First-principles data

HfNbN (P4/nmm), on the lattice of TaNbN
functional: GGA-PBEsol
ρ_0λ along c: 13.94 10⁻¹⁶ Ω m²

RuO2 (P42/mnm)
functional: GGA-PBEsol
ρ_0λ along c: 11.18 10⁻¹⁶ Ω m²

Ti2VC3 (I4/mmm)
functional: r²SCAN
ρ_0λ along c: 11.08 10⁻¹⁶ Ω m²

alpha-Zr (P63/mmc, No. 194)
functional: LDA
ρ_0λ along c: 9.266 10⁻¹⁶ Ω m²